DFT results

| formula | symmetry | case | theory | result |
|---|---|---|---|---|
| MnFeO3 | R3c | at 3 GPa | DFT-PBEsol | near-Fermi-level density of states (DOS, window half-width ≈ 0.2 eV) 0.585 states/eV per atom; spin polarization near the Fermi level -39.17 %; largest single-site spin moment (m_max) 3.695 Bohr magnetons |
| Na2Hg | No. 140 | - | DFT (LDA) | wavenumber of the lowest-lying optical phonon at the Brillouin zone centre (negative if imaginary) 48.64 1/cm |
| ordered Ge0.5Si0.5O2 | No. 9 | - | DFT-PBE | total energy minus that of the Cm configuration in which 75% of pairs are unlike -4.024 meV per atom |
| NiCo9Al2 | No. 164 | pressurized to 2.5 GPa | EAM (force field) | volume per atom 12 Å³ per atom |